A neutral Mg vacancy (site 2 of 4) in ordered Mg₀.₅Zn₀.₅Se (Cm, #8) (32-atom cell) was studied in DFT-LDA (remark: doubtful), where its net spin moment of the cell equals 0.342 μB and its largest spin moment on one atom equals 0.182 μB. A neutral Fe vacancy in PtIr₆Fe (P4/mmm, #123) (32-atom cell) was studied in r²SCAN+rVV10 (remark: doubtful), where its net spin moment of the cell equals 8.349 μB. Within r²SCAN+D3(BJ)-ATM, a neutral interstitial O atom in IrCs₃F₆ (C2/m, #12) (30-atom cell) is found to have a net spin moment of the cell of 2 μB. A Fe atom occupying a Hf lattice site in hafnium(IV) oxide (HfO₂) (P4₂/nmc, #137) (6.25% Fe) was studied in GGA-PBEsol, where its net spin moment of the cell equals 4 μB and its largest spin moment on one atom equals 2.986 μB. Within GGA-PBEsol, a Br atom occupying a Te lattice site (next to 3 In, 2 Pb and 1 Th) in PbIn₂ThTe₄ (P2/m, #10) (1 in 16) (remark: doubtful) is found to have a net spin moment of the cell of 0.164 μB and a largest spin moment on one atom of 0.018 μB. A neutral As vacancy (site 1 of 3) in Al₆GaP₄As₃ (R3m, #160) (42-atom cell) was studied in GGA-PBEsol (remark: doubtful: the moment doesn't fit the electron count, so bands are partly filled on this k-mesh), where its net spin moment of the cell equals 0.752 μB and its largest spin moment on one atom equals 0.092 μB. Within r²SCAN+D3(BJ), an As atom occupying an O lattice site (site 3 of 3) in AlWO₄ (C2/m, #12) (1 in 24) is found to have a net spin moment of the cell of 1 μB and a largest spin moment on one atom of 0.216 μB. Within r²SCAN, a neutral Cl vacancy in Y₃O₄Cl (Cmcm, #63) (32-atom cell) is found to have a net spin moment of the cell of 1 μB and a largest spin moment on one atom of 0.018 μB. A neutral Ba vacancy (12-fold site) in Sn₃Al₂Ba₃ (P2₁/m, #11) (32-atom cell) was studied in GGA-PBEsol (remark: doubtful), where its net spin moment of the cell equals 0.355 μB and its largest spin moment on one atom equals 0.018 μB. Within HSE, a neutral Co vacancy in CoLaSrH₆ (F-43m, #216) (36-atom cell) (remark: doubtful) is found to have a net spin moment of the cell of 5 μB. Within GGA-PBEsol, a P atom occupying an O lattice site (site 1 of 4) in TiZr₂GeO₈ (Cmm2, #35) (1 in 16) is found to have a net spin moment of the cell of 0.999 μB and a largest spin moment on one atom of 0.355 μB. A Bi atom occupying a Se lattice site (site 1 of 6) in Cd₂MgSe₃ (P1, #1) (1 in 12) was studied in DFT-LDA (remark: doubtful: the moment doesn't fit the electron count, so bands are partly filled on this k-mesh), where its net spin moment of the cell equals 0.556 μB and its largest spin moment on one atom equals 0.164 μB. Zr substituting for Cd in zinc-blende CdTe (F-43m) (1 in 16) was studied in r²SCAN (remark: doubtful: the moment doesn't fit the electron count, so bands are partly filled on this k-mesh), where its net spin moment of the cell equals 1.75 μB and its largest spin moment on one atom equals 1.089 μB. Within vdW-DF2, a neutral Bi vacancy (8-fold site) in Bi₂MnSr (C2, #5) (32-atom cell) (remark: doubtful) is found to have a net spin moment of the cell of 0.002 μB and a largest spin moment on one atom of 3.575 μB. Pt substituting for Ni in Rh7Ni2 (P-31m) (1 in 6) was studied in TM (remark: doubtful), where its net spin moment of the cell equals 7.437 μB. A neutral Se vacancy (next to 3 Cu and 1 Mn) in Cu6MnWSe8 (P-4m2) (32-atom cell) was studied in r²SCAN, where its net spin moment of the cell equals 8 μB and its largest spin moment on one atom equals 4.167 μB.